Ir3CoZr2Si4 [P-4m2, no. 115] by r2SCAN meta-GGA -> colour parameter L* 77, redness (a*) 2, color parameter b* 0.00, C*_ab 2